DFT results

Sc<sub>2</sub>Ru<sub>2</sub>Ga intermetallic (Immm, No. 71) was studied in r2SCAN, where its ρ × λ (worst axis) equals 18.1 ×10⁻¹⁶ Ω m².

Within r2SCAN, Pd<sub>8</sub>SbTe<sub>2</sub> (C2/m, No. 12) is found to have a ρ × λ (worst axis) of 28.2 ×10⁻¹⁶ Ω m².

Within r2SCAN, CaZr<sub>4</sub>Pd<sub>5</sub> intermetallic (P4/mmm, No. 123) is found to have a ρ × λ (worst axis) of 53.3 ×10⁻¹⁶ Ω m².

LaSi<sub>10</sub> (lanthanum silicide) (P6<sub>3</sub>/mmc, No. 194) was studied in r2SCAN, where its ρ × λ (worst axis) equals 22.6 ×10⁻¹⁶ Ω m².

Within r2SCAN, tungsten digermanide (I4/mmm, No. 139) is found to have a ρ × λ (worst axis) of 41.3 ×10⁻¹⁶ Ω m².

Zr<sub>2</sub>Pt<sub>2</sub>In intermetallic (P4<sub>2</sub>/mnm, No. 136) was studied in r2SCAN, where its ρ × λ (worst axis) equals 33.3 ×10⁻¹⁶ Ω m².

Sn2GeAsP2 (Fmm2) was studied in r2SCAN, where its ρ × λ (worst axis) equals 72.1 ×10⁻¹⁶ Ω m².

Within r2SCAN, Sr2Pt4Si2As (I-4m2) is found to have a ρ × λ (worst axis) of 70.1 ×10⁻¹⁶ Ω m².

Within r2SCAN, TaPd<sub>5</sub>Au<sub>2</sub> intermetallic (I4/mmm, No. 139) is found to have a ρ × λ (worst axis) of 22.4 ×10⁻¹⁶ Ω m².

Within r2SCAN, HoFeC<sub>2</sub> (holmium iron carbide) (Amm2, No. 38) is found to have a ρ × λ (worst axis) of 26.9 ×10⁻¹⁶ Ω m².

Au<sub>2</sub>Zn<sub>8</sub>In intermetallic (C2/m, No. 12) was studied in r2SCAN, where its ρ × λ (worst axis) equals 17.9 ×10⁻¹⁶ Ω m².

Ba<sub>5</sub>Ag<sub>2</sub>AuO (barium silver gold oxide) (Cmc2<sub>1</sub>, No. 36) was studied in r2SCAN, where its ρ × λ (worst axis) equals 70.2 ×10⁻¹⁶ Ω m².

Within r2SCAN, Ag8ZnGa2 (C2/m) is found to have a ρ × λ (worst axis) of 13.3 ×10⁻¹⁶ Ω m².

Within r2SCAN, Mg5Ag3 (I4/mmm) is found to have a ρ × λ (worst axis) of 13.3 ×10⁻¹⁶ Ω m².

Ti<sub>3</sub>Al<sub>2</sub> intermetallic (R-3m, No. 166) was studied in r2SCAN, where its ρ × λ (worst axis) equals 21.7 ×10⁻¹⁶ Ω m² and its spin polarisation of the current equals -27 %.

Mg<sub>2</sub>TiPt<sub>9</sub> intermetallic (P4/mmm, No. 123) was studied in r2SCAN, where its ρ × λ (worst axis) equals 12.2 ×10⁻¹⁶ Ω m².